DFT-LDA run on Co3Ni4Al7 (space group P4mm) finished: electronic density of states near the Fermi level (within about 0.4 eV) = 0.493 states/eV per atom
DFT-LDA run on Y3SeS2 (space group #164), point defect La_Y (next to 6 S), 1 in 12 finished: electronic density of states near the Fermi level (within about 0.4 eV) = 0.465 states/eV per atom